| Compound | Symmetry | System | Functional | Remark | WF [eV] |
|---|---|---|---|---|---|
| (11-20) Cu5Ag2 surface | R-3m | 5.3 Å film | r2SCAN meta-GGA | - | 4.28 |
| (110) Zn3CoTi4 surface | P4/mmm | 8.5 Å film | HSEsol | doubtful | 4.11 |
| AgIn4 | I4/m | (110) surface, 9.8 Å film | HSE06 hybrid DFT | doubtful: the cells may differ in a second way, such as a distortion that only some of them made, so their differences needn't come from the stated change | 3.86 |
| η-AuSn4 | Ccce | (010) surface, 11.7 Å film | r2SCAN meta-GGA | - | 4.11 |
| (100) CoSrSi surface | P4/nmm | 5.8 Å film | HSEsol | - | 2.59 |
| (10-10) AuPd2RhSc4 surface | R-3m | 4.0 Å film | r2SCAN meta-GGA | - | 3.24 |
| Sc6IrAg5 | Cmmm | (010) surface, 21.4 Å film | optB86b-vdW | - | 3.84 |
| (100) VMnYSi2 surface | I-4m2 | 5.7 Å film | r2SCAN meta-GGA | doubtful | 4.10 |
| (110) AlIrZrMg surface | F-43m | 11.3 Å film | GGA-PBEsol | - | 3.85 |
| TlSr | - | (110)-oriented slab, about 8 Å thick | WC | - | 3.25 |
| (100) Bi4Sc5Te surface | I4/m | 9.3 Å film | r2SCAN meta-GGA | - | 3.85 |
| AlTaSi | - | (0001)-oriented slab, about 11 Å thick, with Ge for the outermost Al | MS0 | - | 4.12 |
| (11-20) La4N2O surface | R-3m | 3.6 Å film | r2SCAN meta-GGA | - | 2.81 |
| (010) Al4CuNi2 surface | Amm2 | 4.1 Å film | HSE06 hybrid DFT | - | 4.34 |
| (100) InNi5 surface | Cmmm | 3.6 Å film | HSE06 hybrid DFT | doubtful | 4.23 |
| (010) RhLaSi2 surface | P2_1/m | 8.2 Å film | HSE06 hybrid DFT | - | 3.66 |